Calculated properties

With r²SCAN+rVV10, we obtain for the reaction P-O + CH3OH → P-OCH3 + H-O of one molecule with one P-O bond in Si32P4O74 supercell representing PSG with Si/P = 8 (transition state for attack on a representative 1.58 Å P–O bond, attacked P coordinated by 4 O, leaving O by 2 P at 132° to that bond) (remark: the glass is a bond-switching model; other bonds change too; the highest of 2 saddles; the H passes by way of another atom) a partial charge of the attacked phosphorus from Bader analysis of 3.73 e, an AIM charge on the departing oxygen atom of -1.47 e, a QTAIM charge of the molecule's O atom of -1.35 e and a transferred-H Bader charge of 0.68 e. Calculations on the reaction P=O + H2 → P(H)-OH of one molecule with one P=O bond in borophosphosilicate glass with three B and two P to 14 Si (modelled as Si28B6P4O75) (at one 1.45 Å bond picked as typical, with the attacked P bonded to O at 1.45, O at 1.57, O at 1.57 and O at 1.58 Å, and the double bond's O to 1 P, in the product) with r²SCAN+rVV10 (remark: the glass is a bond-switching model) yield a partial charge of the attacked phosphorus from Bader analysis of 3.58 e, an atoms-in-molecules (AIM) charge of the double bond's oxygen of -1.40 e, an AIM charge on the attacking hydrogen atom from the reactant molecule of -0.52 e and a transferred-H Bader charge of 0.66 e.